DFT results

r2SCAN+rVV10 predicts that monoclinic K₂Mo₅O₁₅ (C2/m, No. 12) has an atomic volume of 13.7 A^3/atom.